First-principles data

crystal; space group; system; functional; remark; result
ordered Ga₀.₇Al₀.₃; P-1; neutral O in an interstitial position, 30-atom cell; hybrid DFT (HSE06); doubtful; density of electronic states g(E) within roughly 0.4 eV on either side of the Fermi level 0.297 states/eV per atom
Ni₃CuAl₄; Im-3m; Al-site Zn, 1 in 16; hybrid DFT (HSE06); -; substitution energy E_sub 0.76 eV
ZrNbSi; Pnma; (010) surface, 7.2 Å film; DFT-PBEsol; -; density of electronic states g(E) within roughly 0.2 eV on either side of the Fermi level 0.796 states/eV per atom
Ti₅InBi₂; C2/c; neutral Bi vacancy, 32-atom cell, from the pure elements; SevenNet-0 (machine-learned potential); -; E_f 1.28 eV
Ir2CoAl; P3m1; (11-20) surface, 6.8 Å film; DFT (LDA); -; work function 4.53 eV
Ba₂GeO₂Te₂; P2₁/m; (010)-oriented surface, 6.4 Å film; HSE03; -; EA 2.77 eV
ordered Rb₂K₀.₅Na₀.₅As; P-6m2; -; hybrid DFT (HSE06); -; "lattice parameter a 5.694 Å; unit cell dimension c 11.04 Å; density 2.967 g/cc; nearest-neighbor distance averaged over all atoms 3.465 Å; average distance from Rb to its 11 nearest neighbors 3.750 Å"
Ta₄VS₈; Cm; -; AM05; doubtful: it includes the strain energy of another functional's geometry; mixing enthalpy with respect to C2/m V₅S₈ and C2/m Ta₅S₈ 7.630 meV/atom